Simulation summary

When SrPd2Si2 (space group I4/mmm) is calculated with r²SCAN, the ρ is 6.40 g/cm³, the cohesive energy is 4.63 eV/atom and the DOS at the Fermi level is 0.54 per eV per atom.
When Ca5Mn2O7 (space group R-3m) is calculated with HSE06, the HSE06 band gap reduction on ferromagnetic spin alignment is 1.03 eV and the HSE06 energy gap of the FM spin configuration is 2.85 eV.
We ran r²SCAN+D3 on Sc2S2ICl (space group Pmm2) and found that its cell volume per atom is 26 A^3/atom.
When CuAu-ordered GaAlAs2 (space group P-4m2) is calculated with HSE06, the computed energy band gap is 1.8 eV.
When Co4As3S5 (space group R3) is calculated with r²SCAN, the formation enthalpy is -0.4 eV/atom.
We ran r²SCAN+U+rVV10 on MnC2O5 (space group Fd-3m) and found that its ρ is 3.92 g/cm³ and its decomposition energy ΔEd (compound minus competing phases) is 224 meV per atom.
We ran r²SCAN on Ti2NbO3 (space group P-62m) and found that its maximum local moment m_max is 0.33 μB, its magnetisation μ0M is 0.00 T, its abs((N_↑ − N_↓)/(N_↑ + N_↓)) at EF is 0.0 % and its energy of the lowest non-ferromagnetic order relative to the ferromagnetic state is -5 meV per magnetic atom.
When NaMnSe2 (space group Pm) is calculated with r²SCAN+rVV10, the cell volume per atom is 25 A^3/atom.
When NpCoB4 (space group Cmmm) is calculated with r²SCAN, the formation enthalpy is -0.5 eV/atom.
When ScZrGe2 (space group Amm2) is calculated with PBE, the net magnetization is 0.0 μB/atom.
When SrV4O10 (space group C2/m) is calculated with r²SCAN+U, the maximum local moment m_max is 0.67 μB, the magnetisation μ0M is 0.00 T and the energy of the lowest non-ferromagnetic order relative to the ferromagnetic state is -4 meV per magnetic atom.
We ran r²SCAN on lanthanum disilicide (space group P6/mmm) and found that its formation enthalpy is -0.7 eV/atom. In the lab, LaSi2 (I41/amd) shows a formation enthalpy of -183 kJ/mol (298 K).
We ran r²SCAN+U on SrMnIrO6 (space group P312) and found that its ρ is 5.97 g/cm³.
When Na3Cr4O8 (space group C2/m) is calculated with r²SCAN, the ρ is 4.18 g/cm³, the decomposition energy ΔEd (compound minus competing phases) is 15 meV per atom, the cohesive energy is 4.93 eV/atom and the DOS at the Fermi level is 0.26 per eV per atom.
We ran HSE06 on Cs3Au3Sb2 (space group Cmcm) and found that its computed energy band gap is 1.7 eV.
When KNi2S2 (space group I4/mmm) is calculated with PBE, the ρ is 3.96 g/cm³, the decomposition energy ΔEd (compound minus competing phases) is 52 meV per atom, the cohesive energy is 3.91 eV/atom and the DOS at the Fermi level is 0.95 per eV per atom.